When CaCl2-type CaBr2 [Pnnm] is calculated with r2SCAN (remark: doubtful), the hole eff. mass (directional harmonic avg.) is 1.266 m0.

When orthorhombic CsSnClI2 [Pmmm] is calculated with PBEsol, the hole eff. mass (directional harmonic avg.) is 0.328 m0.

We ran rev-vdW-DF2 on monoclinic SnPtSe2S2 [Cm] ((1,1) superlattice) (remark: doubtful) and found that its hole eff. mass (directional harmonic avg.) is 0.424 m0.

We ran PBEsol on tetragonal ordered Al0.5Ga0.5N [P-4m2] ((2,2) superlattice) and found that its hole eff. mass (directional harmonic avg.) is 0.530 m0.

When cubic Na2O (disodium oxide) [Pn-3m] is calculated with PBEsol (remark: doubtful), the hole eff. mass (directional harmonic avg.) is 0.792 m0.

We ran PBE on monoclinic SiGeTeS3 [P2] ((2,2) superlattice) (remark: doubtful) and found that its hole eff. mass (directional harmonic avg.) is 1.765 m0.

When cubic BaTiO3 [Pm-3m] is calculated with PBE+U (remark: doubtful), the hole eff. mass (directional harmonic avg.) is 1.108 m0.

When GaAlAs2 [P3m1] is calculated with PBE, the hole eff. mass (directional harmonic avg.) is 0.171 m0.

When trigonal ScBN2 [P3m1] is calculated with PBEsol, the hole eff. mass (directional harmonic avg.) is 0.957 m0.

We ran GLLB-SC on monoclinic ZrCl4 (zirconium(IV) chloride) [P2/c] (remark: doubtful) and found that its hole eff. mass (directional harmonic avg.) is 1.938 m0.

When rhombohedral KNaTaNbO6 [R3] ((1,1) superlattice) is calculated with BLYP (remark: doubtful), the hole eff. mass (directional harmonic avg.) is 1.702 m0.

When CsRbBr2 [P4/mmm] (4 + 4 superlattice) is calculated with r2SCAN (remark: doubtful: the result may have an error that comes from the set-up or the analysis), the hole eff. mass (directional harmonic avg.) is 4.439 m0.

We ran PBE+D3 on monoclinic InGaAl2P4 [Pm] ((1,1) superlattice) and found that its hole eff. mass (directional harmonic avg.) is 0.340 m0.

When monoclinic SnCl4 (stannic chloride) [P2/c] is calculated with r2SCAN (remark: doubtful), the hole eff. mass (directional harmonic avg.) is 1.980 m0.

When trigonal AlBNP [P3m1] is calculated with PBE, the hole eff. mass (directional harmonic avg.) is 0.396 m0.

When tetragonal SrTiO3 (strontium titanium oxide) [P4mm] is calculated with mBJ (remark: doubtful), the hole eff. mass (directional harmonic avg.) is 1.394 m0.

We ran PBEsol on monoclinic Ga2Al2As3Sb [C2] and found that its hole eff. mass (directional harmonic avg.) is 0.132 m0.

We ran PBE on orthorhombic In3AlAs2P2 [Amm2] ((1,1) superlattice) and found that its hole eff. mass (directional harmonic avg.) is 0.087 m0.

When cubic lanthanum scandium oxide is calculated with mBJ, the hole eff. mass (directional harmonic avg.) is 0.858 m0.

When tetragonal CdZnSeS [P-4m2] ((2,2) superlattice) is calculated with PBE, the hole eff. mass (directional harmonic avg.) is 0.246 m0.

We ran PBEsol on orthorhombic Al2Ga2PAs2Sb [Amm2] ((1,1) superlattice) (remark: doubtful: the gap is so narrow that the bands may be inverted) and found that its hole eff. mass (directional harmonic avg.) is 0.106 m0.

We ran TPSS on cubic lanthanum aluminum oxide (remark: doubtful) and found that its hole eff. mass (directional harmonic avg.) is 0.887 m0.

We ran PBEsol on tetragonal HgZnSiSe4 [I-4] and found that its hole eff. mass (directional harmonic avg.) is 0.566 m0.

We ran AM05 on tetragonal HfSnGeSiO8 [I-4] ((1,1) superlattice) (remark: doubtful) and found that its hole eff. mass (directional harmonic avg.) is 1.270 m0.